DFT results

r2SCAN meta-GGA run on Ir₄Ce₂GeSi₃ (P4̄m2) finished: states at Fermi level with spin-orbit coupling = 0.64 per eV per atom
r2SCAN meta-GGA run on Ni-Au-In compound Ni₂Au₂In (P4/mbm) finished: states at Fermi level with spin-orbit coupling = 0.46 per eV per atom
r2SCAN meta-GGA run on Remeika phase Sn₁₃Rh₄Pr₃ finished: states at Fermi level with spin-orbit coupling = 0.31 per eV per atom
r²SCAN+rVV10 run on Eu₂GaI (europium gallium iodide) (P2₁/m) finished: states at Fermi level with spin-orbit coupling = 0.85 per eV per atom